ordered Sn0.25Si0.25Ge0.5 [P3m1, No. 156] | DFT (PBE) | lattice parameter a 4.156 angstrom | lattice constant c 6.890 angstrom | calculated density 4.705 g/cm3 | mean nearest-neighbor separation 2.499 angstrom
ordered W0.75Mo0.25O3 [P4/mmm, No. 123], +1% (001) biaxial strain | DFT (PBEsol) | lattice parameter a 7.682 angstrom | lattice constant c 3.798 angstrom | calculated density 6.221 g/cm3 | mean nearest-neighbor separation 1.908 angstrom | shortest W–X distance (X in the first shell) 1.899 angstrom | longest W–X distance (X = first-shell neighbor) 1.925 angstrom
Ge2BiSb3Te8 [Pm, No. 6], -1% (001) biaxial strain | rev-vdW-DF2 | lattice parameter a 7.382 angstrom | lattice constant b 4.251 angstrom | lattice constant c 14.19 angstrom | calculated density 6.592 g/cm3 | mean nearest-neighbor separation 2.973 angstrom | shortest Ge–X distance (X in the first shell) 2.831 angstrom
VSnSe2S2 [P3m1, No. 156], -3% strain applied along the [1-100] axis | PBE+D3(BJ) | lattice parameter a 3.485 angstrom | lattice constant c 11.66 angstrom | calculated density 5.201 g/cm3 | mean nearest-neighbor separation 2.494 angstrom | shortest V–X distance (X in the first shell) 2.367 angstrom | longest V–X distance (X = first-shell neighbor) 2.568 angstrom
HfTiZr2O8 [P-42m] | DFT (PBE) | lattice parameter a 5.101 angstrom | lattice constant c 5.089 angstrom | calculated density 6.732 g/cm3 | mean nearest-neighbor separation 2.005 angstrom | shortest O–X distance (X in the first shell) 1.870 angstrom | longest O–X distance (X = first-shell neighbor) 2.117 angstrom
GeZrO3 [I4/m, No. 87], at 0.5 GPa | DFT (PBE) | lattice parameter a 13.05 angstrom | lattice constant c 3.903 angstrom | calculated density 4.236 g/cm3 | mean nearest-neighbor separation 1.929 angstrom
ReSb4 [P-1, No. 2] | DFT (PBEsol) | lattice parameter a 6.340 angstrom | lattice constant b 7.052 angstrom | lattice constant c 7.099 angstrom | calculated density 8.589 g/cm3 | mean nearest-neighbor separation 2.647 angstrom | shortest Re–X distance (X in the first shell) 2.627 angstrom
DyY [P-6m2, No. 187] | DFT-LDA | lattice parameter a 3.479 angstrom | lattice constant c 5.501 angstrom | calculated density 7.242 g/cm3 | mean nearest-neighbor separation 3.406 angstrom | shortest Dy–X distance (X in the first shell) 3.406 angstrom | longest Dy–X distance (X = first-shell neighbor) 3.479 angstrom
K2Li3GaO4 [P21/c, No. 14] | DFT (PBE) | lattice parameter a 5.593 angstrom | lattice constant b 8.909 angstrom | lattice constant c 11.04 angstrom | calculated density 3.016 g/cm3 | mean nearest-neighbor separation 2.078 angstrom | interaxial angle β in the conventional cell 111.4 deg
double perovskite LiSr2ReO6 [Fm-3m] | r2SCAN meta-GGA | lattice parameter a 7.848 angstrom | calculated density 6.382 g/cm3 | mean nearest-neighbor separation 2.069 angstrom | shortest Li–X distance (X in the first shell) 2.054 angstrom | longest Li–X distance (X = first-shell neighbor) 2.054 angstrom
NiCu4Al2 [R3m, No. 160], +1.5% (0001) biaxial strain | DFT (PBE) | lattice parameter a 2.723 angstrom | lattice constant c 42.50 angstrom | calculated density 6.696 g/cm3 | mean nearest-neighbor separation 2.541 angstrom | shortest Ni–X distance (X in the first shell) 2.457 angstrom | longest Ni–X distance (X = first-shell neighbor) 2.723 angstrom
ordered MnP0.5As0.5 [Pmc21, No. 26], -0.75% (001) biaxial strain | DFT (PBE) | lattice parameter a 3.280 angstrom | lattice constant b 5.915 angstrom | lattice constant c 5.355 angstrom | calculated density 6.899 g/cm3 | mean nearest-neighbor separation 2.300 angstrom | shortest As–X distance (X in the first shell) 2.346 angstrom